Calculated properties

When Rh₃Pt (space group I4/mmm) is calculated with hybrid DFT (HSE06), the density of states within about 0.4 eV of the Fermi level is 1.049 states/eV per atom.